Computed values

formula & symmetry & theory & remark & result & expt. \\
\hline
K2PtS2 & Immm & r²SCAN & - & K RMS displacement per axis at 298 K 0.135 Å; Pt RMS displacement per axis at 298 K 0.091 Å; S RMS displacement per axis at 298 K 0.107 Å & - \\
tetragonal Ag3PO4 & I-42m & r²SCAN & has imaginary modes & high-frequency dielectric constant 3.99; refractive index n 2.00; birefringence magnitude 0.006; below-gap reflectance 0.111; αel 13.6 Å³ per formula unit; maximum polar-mode LO frequency ωLO 1031 1/cm & Ag3PO4 (cubic, H2_1 type): refractive index 1.975 (at 589 nm) \\
monoclinic BeSiAsP & Cc & r²SCAN & - & powder SHG coefficient 19.7 pm/V; maximum SHG coefficient d for parallel pump and harmonic polarizations 31.0 pm/V; Miller coefficient 0.036 pm/V & - \\
rhombohedral MgIn2HfO6 & R3 & r²SCAN & signs depend on the cell's orientation & Pockels tensor component r33 -2.27 pm/V; Pockels tensor component r13 -1.69 pm/V; Pockels tensor component r11 -1.58 pm/V; Pockels tensor component r51 -0.49 pm/V; Pockels tensor component r41 0.25 pm/V; Pockels tensor component r22 -0.22 pm/V & - \\